Simulation summary

r2SCAN predicts that a neutral Zn vacancy (site 5 of 7) in CdZn7S6Se2 (space group P1) (32-atom cell) has an average outward displacement of the defect's nearest neighbors of -0.069 Å and a largest displacement magnitude among host-lattice atoms of 0.205 Å. PBEsol gives Sc2NiGa (space group P4/mmm) an electronic density of states near the Fermi level (within about 0.4 eV) of 0.644 states/eV per atom.